Simulation summary

When an O atom (bonded to 4 Zn; 2.98 Å from the defect) at an O vacancy holding two H (charge +2; as one H on metal and a hydroxyl; the missing O was bonded to 3 In and 1 Zn; nearest metals In at 2.0 Å, In at 2.3 Å, In at 2.4 Å, Zn at 2.4 Å and Zn at 3.0 Å) in amorphous InGaZnO4 is calculated with r2SCAN meta-GGA (remark: not checked against measurements; a learned potential made the glass; without the cell's charged background, about 0.2 eV higher per unit of positive charge; with the core hole its sign may differ), the initial-state contribution to the O 1s binding energy shift from the average over O atoms in the defect-free film is 0.34 eV and the defect-induced initial-state shift in the O 1s binding energy of the same atom is 0.34 eV.